Computed values

Si-doped BAs (F-43m, 3.12% of As sites substituted, 1.1×10²¹ cm⁻³), neutral dopants on a regular lattice, r2SCAN cell of the dopant-free crystal, SOC off / DFT-r2SCAN (remark: not checked against measurements) / Ω_cell × rms hole–dopant matrix element Mkk′ for k and k′ 0.66 Å⁻¹ apart at 0.48 eV from the band edge: 42 eV Å³
amorphous Al₂O₃ film on amorphous In₃GaZn₂O₈, Al atom (bonded to 5 O at 1.75 to 1.91 Å; 2.3 Å from the defect's centre; 5.3 Å into the amorphous Al2O3 from the interface) at interstitial H (charge +1; 3.6 Å into the amorphous Al2O3 from the interface) in a stack / PBEsol ΔSCF on HSE06 geometries (remark: atoms' shifts narrowly missed their lab check; one small model of the interface; includes a wider rearrangement of the stack; the frozen core made Al's shifts 12% off in test molecules) / Al 2p binding energy shift with respect to the same atom without the defect: 0.82 eV / ΔEB^initial(Al 2p) vs. the same atom without the defect: 0.83 eV / contribution of final-state screening to the aluminum 2p XPS shift compared with the same atom without the defect: -0.01 eV
amorphous ternary oxide containing gallium and zinc in a mole ratio of 1 to 1, Zn atom (bonded to 4 O at 1.92 to 2.07 Å) (the lower in coupling of 2 such), melt-quench model no. 6, without defects / LAK on r²SCAN geometries (remark: such values missed their lab check; a learned potential made the glass) / ⁶⁷Zn quadrupolar coupling constant C_Q: -21.4 MHz
single Re atom on free-standing ML 1H-WSe₂ with a pair of nearest-neighbour vacant Se columns, transition state for permeation through the layer / r²SCAN+rVV10 / deformation energy of the sheet: 2.81 eV
monoclinic HfO2 [P21/c], Y on Hf's site next to a vacancy of O, charge +1, on the O site with 3 Hf at 2.04 to 2.14 Å / DFT-r2SCAN (remark: such values missed their lab check) / O 1s BE shift vs. defect-free bulk in the initial-state approximation (single atom 3.1 Å from the defect centre, 2nd highest in value of 3 environments at this distance): 0.26 eV / initial-state O 1s core-level binding-energy shift relative to the perfect crystal (single atom 3.1 Å from the defect center, highest value among 3 inequivalent sites at that distance): 0.44 eV / initial-state O 1s core-level binding-energy shift relative to the perfect crystal (single atom 3.2 Å from the defect center, lower value of the 2 inequivalent sites at that distance): 0.02 eV / initial-state ΔEB(O 1s) w.r.t. perfect crystal (one atom at r = 3.2 Å from defect center, higher-valued of 2 site types at this r): 0.78 eV / initial-state O 1s core-level binding energy shift relative to the pristine crystal for an atom 3.3 Å from the defect center: 0.22 eV / initial-state O 1s core-level binding energy shift relative to the pristine crystal for an atom 4.1 Å from the defect center: 0.21 eV
4H-SiC [P63mc], Ga on Si's site next to Sc on Si's site, in its lowest form at each charge / DFT-HSE06 (remark: not checked against measurements) / formation enthalpy change ΔHf of the defect (q = -1, EF = E_VBM) at -1.5% hydrostatic volumetric strain: 297 meV / formation enthalpy change ΔHf of the defect (q = -1, EF = E_VBM) at +1.5% hydrostatic volumetric strain: -292 meV / ΔE_form (-2% biaxial strain, (001) plane, q = -1, EF at VBM): 763 meV / ΔE_form (+2% biaxial strain, (001) plane, q = -1, EF at VBM): -956 meV / ΔE_form (-1% strain, uniaxial stress ∥ [100], q = -1, EF at VBM, most stable orientation): 91 meV / ΔE_form (+1% strain, uniaxial stress ∥ [100], q = -1, EF at VBM, most stable orientation): -217 meV
Pd-doped stepped Ir(211) (one dopant atom on the Ir site 2.2 Å below the surface) / rev-vdW-DF2 (remark: this method missed its lab check on pure metals) / E_f(Pd_Ir) with respect to solid Pd and Ir: 0.26 eV / impurity segregation energy, E(this site) − E(same site type 4.6 Å deep): -0.17 eV
the reaction RuF5* → RuF4* + F* on Ru/Si-terminated CsCl-type RuSi(110) precovered with 10.3 H per nm², 0.97 nm² cell / optB88-vdW//rev-vdW-DF2 (remark: the same calculation in rev-vdW-DF2 missed its lab check on clean surfaces' barriers; the layer rearranges into a higher form than its reference, and a lower one may exist; it may split as it lands; the barrier may be far too high, as the path may not begin at the reactant's lowest pose; the barrier may be far too high, as the top wasn't joined to the reactant; no saddle, as the path falls straight to the products) / forward barrier on the proposed reaction coordinate, measured from the adsorbed reactant: 0.67 eV
single N atom adsorbed on monolayer 1T-HfS₂ / DFT-PBEsol (remark: not checked against measurements; the adatom is metastable, as it's lower once it enters or rearranges the surface) / adsorption energy relative to the free atom (negative = bound): -2.477 eV
amorphous ternary oxide containing indium and gallium in a mole ratio of 1 to 1, H atom (of a hydroxyl; nearest O at 0.995 and 1.54 Å; its O has In at 2.11 Å (which has 5 O), In at 2.18 Å (5 O), In at 2.27 Å (6 O)) at interstitial H (charge -1; as a hydroxyl; nearest metals Ga at 2.3 Å, Ga at 2.6 Å, In at 2.6 Å, Ga at 2.7 Å and In at 2.7 Å) / LAK on r²SCAN geometries (remark: such values missed their lab check, which had only other elements; a learned potential made the glass; metals trap two of the electrons, and in HSE06 such forms are almost never as stable as charge +1; includes a lasting rearrangement of the glass) / C_Q (e²qQ/h) of ²H: 0.189 MHz / asymmetry parameter η of the electric field gradient tensor: 0.07
reaction Me-amd* → CH3NC(CH2)NCH3* + H* on Al/Cu-terminated θ-CuAl2(101), Me-amd: N,N'-dimethylacetamidinate / r²SCAN+rVV10//rev-vdW-DF2 (remark: the same calculation in rev-vdW-DF2 missed its lab check) / activation energy from the adsorbed reactant: 1.20 eV
wurtzite AlN [P63mc], S on N's site next to interstitial N, in its lowest form at each charge / DFT-r2SCAN (remark: the pair may not be bound; not checked against measurements) / Ω_rel for q = +1 with EF at the valence-band maximum: 18.3 Å3 / charge-state +1 relaxation volume, Fermi level pinned to the conduction band edge: 25.0 Å3 / gradient of formation energy against tensile biaxial strain, (001) plane, charge +1, p-type limit (EF at VBM): -322 meV/% / dE_f/dε for uniaxial stress ∥ [100] (ε > 0 in tension, q = +1, EF = E_VBM, min. over orientations): -146 meV/% / upper limit over orientations of the formation energy vs. tensile strain slope, uniaxial stress along [100], charge +1, Fermi energy at the valence band edge: -53 meV/%